DFT results

Crystal, Case, Functional, Remark, Result
isolated neutral Si–Sc atom pair, "lowest state found, referenced to the free atoms", scalar-relativistic Hartree-Fock, not checked against measurements, interaction energy (0.45 Å apart) 915.1 eV; interaction energy (0.5 Å apart) 681.1 eV; interaction energy (0.6 Å apart) 408.6 eV; interaction energy (0.7 Å apart) 267.9 eV; interaction energy (0.8 Å apart) 182.2 eV; interaction energy (0.9 Å apart) 121.4 eV
an isolated pair of neutral O and Tl atoms, "lowest electronic state found, relative to the separate atoms", scalar-relativistic PBE0, not checked against measurements, interaction energy (0.5 Å apart) 1014.1 eV; interaction energy (0.6 Å apart) 562.7 eV; interaction energy (0.7 Å apart) 325.8 eV
pair of neutral In atoms in vacuum, "lowest state found, referenced to the free atoms", scalar-relativistic CCSD(T), not checked against measurements, interaction energy (1.5 Å apart) 31.82 eV; interaction energy (1.6 Å apart) 20.70 eV; interaction energy (1.8 Å apart) 8.556 eV; interaction energy (2 Å apart) 3.094 eV; interaction energy (2.2 Å apart) 0.594 eV; interaction energy (2.4 Å apart) -0.508 eV
isolated neutral Ni–Sr atom pair, "lowest state found, referenced to the free atoms", scalar-relativistic CCSD(T), not checked against measurements, interaction energy (0.8 Å apart) 301.1 eV; interaction energy (0.9 Å apart) 174.5 eV; interaction energy (1 Å apart) 104.7 eV; interaction energy (1.1 Å apart) 64.05 eV; interaction energy (1.2 Å apart) 39.23 eV; interaction energy (1.3 Å apart) 23.70 eV